## short-circuited Pt/o-Hf₀.₅Zr₀.₅O₂/Pt heterostructure (polar Pca2_1 phase, all layers (111)-oriented), 6 cation planes thick, ordered alloy, fcc Pt strained to fit the film, abrupt single-domain model, polarization counted from cubic fluorite, with Al in place of all the outermost cations and 1/2 O removed for each outermost cation at its top interface
PBEsol on r2SCAN+rVV10 geometries results
remark: not checked against measurements; an electrode reconstructed
ΔΦBn (mean of top and bottom interfaces, up minus down polarization): 0.28 eV

## Zn2SnO4 [P4122], Mg on Sn's site, with the pure elements as reservoirs
rev-vdW-DF2 with HSE06 band edges results
remark: not checked against measurements
formation energy with the Fermi level at midgap: 0.88 eV
favored charge state for the Fermi level at the gap center: -1 e

## Si [P63/mmc], hexagonal-diamond structure, in tension along [0001], other stresses relaxed
r2SCAN results
volumetric strain at a tensile strain of 1%: 0.7 %
volumetric strain at a tensile strain of 2.5%: 1.8 %
volumetric strain at a tensile strain of 5%: 3.7 %
volumetric strain at a tensile strain of 7.5%: 5.7 %
volumetric strain at a tensile strain of 10%: 7.8 %
volumetric strain at a tensile strain of 12.5%: 10.0 %

## β-Si3N4(0001) with 6.0 NH2 and 6.0 NH per nm², band of the antisymmetric N-H stretch of weakly hydrogen-bonded NH2 bonded to Hf and Si (the lower in wavenumber of 2 such; one mode per cell) at the reacting site before the step N-HfCl(NH2)2* + NH3 → N-Hf(NH2)3* + HCl (earlier: HfCl4 binds at N-H and loses Cl as HCl, then NH3 replaces the grafted group's Cl with NH2, releasing HCl (twice)), 1.5 nm² cell
PBEsol results
remark: not checked against measurements; rough, from few k-points
integrated IR absorption intensity per cell, summed over both in-plane polarisations: 160 km/mol

## homogeneous gas-phase protolytic reaction between Rh(CH₃O)₂Cl and CH₃OH producing Rh(CH₃O)₃ and HCl
transition-state theory with Eckart tunneling on PW6B95-D3(BJ)//ωB97X-D3(BJ) results
remark: the same calculation in ωB97M-V missed its lab check on rates
common logarithm of the high-pressure limiting rate coefficient in cm³ molecule⁻¹ s⁻¹ at 100 °C: -22.2
common logarithm of the high-pressure limiting rate coefficient in cm³ molecule⁻¹ s⁻¹ at 200 °C: -20.6
common logarithm of the high-pressure limiting rate coefficient in cm³ molecule⁻¹ s⁻¹ at 300 °C: -19.5
common logarithm of the high-pressure limiting rate coefficient in cm³ molecule⁻¹ s⁻¹ at 400 °C: -18.6

## a-InGaZnO (In:Ga:Zn = 2:1:3), Zn atom (bonded to 4 O; 3.25 Å from the defect) at interstitial H (charge +1; as a hydroxyl; nearest metals In at 2.5 Å, Zn at 2.6 Å, In at 2.6 Å, Zn at 2.7 Å and Zn at 2.8 Å)
r2SCAN results
remark: such values missed their lab check; a learned potential made the glass
⁶⁷Zn C_Q: -21.4 MHz
ηQ: 0.56

## gaseous ScCl3(PMe3), name: trichloro(trimethylphosphine)scandium
r2SCAN-D4//ωB97X-D3(BJ) results
remark: not checked against measurements
IP_vert: 9.54 eV
adiabatic ionisation energy: 8.60 eV
vertical electron affinity (VEA): 0.22 eV
adiabatic electron affinity: 0.74 eV
anion VDE: 1.28 eV

## gaseous InMe2(iPr-amd), name: (N,N'-diisopropylacetamidinato)dimethylindium
PBE0-D3(BJ)//ωB97X-D3(BJ) results
remark: not checked against measurements
IP_vert: 7.19 eV
adiabatic ionisation energy: 6.87 eV

## HfZrO₄ [Pc], Ta_Hf center, polar orthorhombic phase, Hf and Zr in alternate (001) planes, charge 0, spin 1/2, about C1 symmetry, nucleus: Zr with 7 O at 2.04 to 2.26 Å, 3.92 Å from the atom with the most spin
HSE06 results
remark: hardly checked against measurements for such a metal; the isotropic part is numerically unsure by about 3 MHz; the isotropic part lacks core polarization
a_iso(⁹¹Zr): -3.93 MHz

## lone cesium atom on a free-standing one-layer 1T-TiS₂ membrane with two S vacancies, one in each face and as near each other as possible, activated state for permeation through the membrane
r2SCAN+rVV10 results
perpendicular distance from the mid-plane of the sheet: 0.12 Å
q_Bader(Cs): 0.79 e
atomic moment of cesium by Hirshfeld analysis: 0.01 μ_B
M_tot: 3 μ_B
nearest-neighbor Cs–S distance: 3.32 Å
nearest-neighbor Cs–Ti distance: 3.49 Å

## CH₂C(C)CH₂(a) → CH₂CC(a) + CH₂(a) at the Al-terminated NiAl(100) surface
optB88-vdW//rev-vdW-DF2 results
remark: not checked against measurements
reaction energy with each species adsorbed separately: 0.09 eV

## dissociation of adsorbed Ir(cyclo[C(CHCH₃)CHCHCHCH]) into adsorbed Ir and adsorbed cyclo[C(CHCH₃)CHCHCHCH] on Ir(111) precovered with 3.9 N per square nanometre, A = 1.03 nm²
harmonic transition-state theory on optB88-vdW//rev-vdW-DF2 results
remark: the same calculation in rev-vdW-DF2 missed its lab check on clean surfaces' barriers; DFT didn't follow the whole path
log₁₀ of the forward rate constant kf (s⁻¹) at 200 °C: -12.0
log₁₀ of the forward rate constant kf (s⁻¹) at 300 °C: -7.7
log₁₀ of the forward rate constant kf (s⁻¹) at 400 °C: -4.7
log10 of the reverse rate constant in s⁻¹ at 300 °C, per site at unit coverages: -3.6